{"compound": "AbbA BccB stacking configuration of a parallel InSe bilayer", "system": "at +1% biaxial strain, sites lettered from the bottom, anions in capitals", "method": "rev-vdW-DF2", "remark": "not checked against measurements; sensitive to the choice of valence shells", "vertical distance between the nearest atomic planes of adjacent layers [angstrom]": 2.986}
{"compound": "AbC AcB-stacked antiparallel bilayer SnSe2", "system": "under a vertical pressure of 2 GPa, sites lettered from the bottom, anions in capitals", "method": "DFT-LDA", "remark": "not checked against measurements", "vertical distance between the nearest atomic planes of adjacent layers [angstrom]": 2.496, "potential step (top vacuum minus bottom vacuum) [mV]": 53.1, "interlayer shear mode of rigid layers [cm^-1]": 27.6, "layer-breathing mode (LBM) frequency for rigid layers [cm^-1]": 43.3, "interlayer electrostatic potential difference (top minus bottom, averaged over each layer's atoms) [mV]": 61.0}
{"compound": "bilayer H-MoTe2 at 0° twist with the stacking sequence AbA BcB", "system": "at +4% biaxial strain, sites lettered from the bottom, anions in capitals", "method": "DFT-LDA", "remark": "not checked against measurements", "vertical distance between the nearest atomic planes of adjacent layers [angstrom]": 3.202, "potential step (top vacuum minus bottom vacuum) [mV]": -94.3, "interlayer shear mode of rigid layers [cm^-1]": 19.9, "layer-breathing mode (LBM) frequency for rigid layers [cm^-1]": 27.5, "valence-band splitting Δ_v(K) between the two highest bands [meV]": 112, "interlayer electrostatic potential difference (top minus bottom, averaged over each layer's atoms) [mV]": -90.8}
{"compound": "MoSSe monolayer stacked on a WSe2 monolayer in the AbA BaB configuration with its S-Mo-Se planes running upward", "system": "sites lettered from the bottom, anions in capitals, strained to a common lattice", "method": "DFT-LDA", "remark": "not checked against measurements", "vertical distance between the nearest atomic planes of adjacent layers [angstrom]": 2.977, "potential step (top vacuum minus bottom vacuum) [mV]": 556.6, "interlayer shear mode of rigid layers [cm^-1]": 19.9, "layer-breathing mode (LBM) frequency for rigid layers [cm^-1]": 32.5}